{"compound": "Cu2O(100) with 5.6 bridging OH per 100 Å² (model for the native oxide on copper)", "system": "reaction O-H* + Hf(NMe2)4 → O-Hf(NMe2)3* + HNMe2 (Hf(NMe2)4 = tetrakis(dimethylamido)hafnium) at a full inhibitor layer of aniline (bound by aniline + OH* → C6H6N* + H2O; 4.2 per nm²), 1.43 nm² slab cell, gas phase at 10 Pa", "method": "transition-state theory on r²SCAN+rVV10", "remark": "not checked against measurements; from a constrained structure, not a true saddle; the final products' energy is unknown; with estimated vibrations", "log10 of net reaction events per site per second at 150 °C, disregarding competing reactions": -49.2, "log10 of net reaction events per site per second at 250 °C, disregarding competing reactions": -40.8, "log10 of net reaction events per site per second at 350 °C, disregarding competing reactions": -35.1}
{"compound": "amorphous In-Zn oxide (In:Zn = 1:1)", "system": "Zn atom (bonded to 4 O; 3.11 Å from the defect) at interstitial H (charge -1; as H on metal; nearest metals Zn at 1.6 Å, In at 2.1 Å, In at 2.3 Å, Zn at 2.6 Å and Zn at 3.1 Å)", "method": "HSE06 on r²SCAN geometries", "remark": "such values missed their lab check; a learned potential made the glass; usually not the lowest form at this charge; includes a lasting rearrangement of the glass", "C_Q (e²qQ/h) of ⁶⁷Zn [MHz]": -26.1}
{"compound": "an O vacancy with added 2 H near the interface of amorphous Al2O3 on amorphous InGaZn4O7", "system": "0.1 Å into the amorphous Al2O3 from interface 1", "method": "HSE06", "remark": "one site in one model; the passivant doesn't stay bonded at the defect; this method missed its lab check", "(+4/+2) charge transition level above the VBM of amorphous InGaZn4O7 [eV]": 1.70}
{"compound": "O-vacancy defect with H and F added, near the a-HfO2/a-InGa3Zn2O8 heterointerface", "system": "depth in a-InGa3Zn2O8 = 0.7 Å, relative to interface 1", "method": "HSE06", "remark": "one site in one model; a nearby site is lower; a lower state of another sort isn't counted; a lower structure may be missing; not checked against measurements", "ΔE_pass vs. gas-phase H2 and F2 molecules, negative if exothermic, E_F at the mid-gap of a-InGa3Zn2O8 [eV]": -4.04, "passivation reaction energy (negative if exothermic) from HF (Fermi level at mid-gap of amorphous InGa3Zn2O8) [eV]": -1.13}
{"compound": "oxygen vacancy in amorphous In–Ga–Zn–O (In:Ga:Zn = 1:4:1)", "system": "structure 1, 174 atoms per cell, E_F = E_C, μ = ½E(O2)", "method": "r2SCAN", "remark": "a learned potential made the glass; not checked against measurements; corrected for the glass's own relaxation; a lower path may be missing", "E_form,min + E_mig (long-range), charge +2 [eV]": 3.99}
{"compound": "a-GaZnO (Ga:Zn = 1:1)", "system": "Zn atom (neighbours O at 1.92, 1.99 and 2.04 Å; nearest metal Ga at 2.54 Å; 1.7 Å from the defect) at an O vacancy holding one H (charge 0; as H on metal; the missing O was bonded to 1 Ga and 2 Zn; nearest metals Ga at 1.6 Å, Zn at 1.7 Å, Zn at 2.3 Å, Ga at 3.2 Å and Ga at 3.4 Å)", "method": "HSE06 on r²SCAN geometries", "remark": "a learned potential made the glass; this form is never the stable one in HSE06", "s-projected atomic spin population (PAW sphere) [electrons]": 0.084, "p contribution to the atom's net spin in its projector augmented-wave (PAW) sphere [electrons]": 0.074, "spin-up minus spin-down d occupation in the atom's PAW sphere [electrons]": 0.006}
{"compound": "bare Si(111)-(2×2) with adatoms and rest atoms, with adsorbed HCl", "system": "molecular adsorption, coverage 0.65 nm⁻²", "method": "RPA@PBEsol//r²SCAN+rVV10", "remark": "not checked against measurements; at best metastable, as a reacted form is lower in r2SCAN+rVV10", "electronic adsorption energy ΔE_ads, exothermic negative [eV]": -0.15}
{"compound": "tetragonal Al3Ti", "space_group": "I4/mmm", "system": "Pd-on-Al substitution, energetically preferred site among the inequivalent ones", "method": "r2SCAN", "remark": "not checked against measurements", "solution energy of Pd relative to bulk Pd and bulk Al [eV]": -0.12}
{"compound": "beta-N4Si3", "space_group": "P6_3/m", "system": "pair made of a C-on-Si substitution and a B-on-Si substitution, charge +1, spin 1, about Cs symmetry, nucleus: Si with 4 N at 1.73 to 1.75 Å, 3.15 Å from the atom with the most spin, mean of 2 alike", "method": "HSE06", "remark": "the isotropic part lacks core polarization", "²⁹Si isotropic hyperfine coupling constant [MHz]": 3.16, "²⁹Si anisotropic hyperfine parameter b (with A∥ = a + 2b) [MHz]": -0.50}
{"compound": "amorphous InGaZnO4", "system": "Ga atom (bonded to 4 O; 2.23 Å from the defect) at an O vacancy (charge +2; the missing O was bonded to 1 In, 2 Ga and 1 Zn; nearest metals Ga at 2.2 Å, Ga at 2.2 Å, In at 2.3 Å, Zn at 2.7 Å and In at 3.3 Å)", "method": "r2SCAN", "remark": "such values missed their lab check; a learned potential made the glass", "⁷¹Ga C_Q [MHz]": -6.6, "quadrupole asymmetry parameter η": 0.36}
{"compound": "gaseous TaCl5(AsH3)", "system": "name: (arsine)pentachlorotantalum", "method": "ωB97M-V//ωB97X-D3(BJ)", "ΔE_relax (anion, neutral geometry → anion geometry) [eV]": -0.37}
{"compound": "substitutional W at the Si site 3.0 Å below the Co/Si-terminated CoSi(100) surface", "method": "BEEF-vdW on rescaled rev-vdW-DF2 geometries", "remark": "the same calculation in rev-vdW-DF2 missed its lab check on pure metals; the clean slab may be magnetic", "formation energy of substitutional W on the Si site (referenced to the elemental solids) [eV]": 2.12}
{"compound": "OSG network (SiCOH) of composition Si27C18O45H54 with 1.5 silicon atoms per CH3 group", "system": "one Ar atom, at rest in the deepest energy well of a single cell, centered 2.9 Å from the closest atom of the undisturbed matrix, with a closest contact of 3.01 Å between Ar and H", "method": "r²SCAN+rVV10", "remark": "the glass is a bond-switching model", "highest harmonic frequency of the guest (host atoms fixed) [1/cm]": 40, "harmonic wavenumber ν̃ of the 2nd highest guest mode in a rigid glass matrix [1/cm]": 30}
{"compound": "C2H4/Rh(111)", "method": "detailed balance with unit sticking on RPBE//rev-vdW-DF2", "remark": "the same calculation in rev-vdW-DF2 missed its lab check on binding energies", "common logarithm of the desorption rate coefficient k_des in s⁻¹ at 200 °C": 11.2, "common logarithm of the desorption rate coefficient k_des in s⁻¹ at 300 °C": 12.0, "common logarithm of the desorption rate coefficient k_des in s⁻¹ at 400 °C": 12.5}
{"compound": "4H-CSi", "space_group": "P6_3mc", "system": "F-on-C substitution, at the 2b Wyckoff position with 4 Si nearest neighbours, average distance 1.88 Å", "method": "G₀W₀@r²SCAN + r²SCAN relaxation energies", "remark": "the host's gap may be too narrow; not converged with the cell's size; not checked against measurements", "charge-state transition level (+1/0) referenced to the VBM [eV]": 2.86}
{"compound": "amorphous indium gallium zinc oxide with an atomic ratio of In:Ga:Zn = 1:3:2", "system": "O atom (bonded to 2 In and 2 Zn; 3.45 Å from the defect) at interstitial H (charge -1; as H on metal; nearest metals Ga at 1.5 Å, Zn at 2.5 Å, In at 2.5 Å, Ga at 3.0 Å and Zn at 3.4 Å)", "method": "LAK on r²SCAN geometries", "remark": "such values missed their lab check; a learned potential made the glass; usually not the lowest form at this charge; the sign means little, as η is near 1", "¹⁷O quadrupolar coupling constant C_Q [MHz]": -1.90}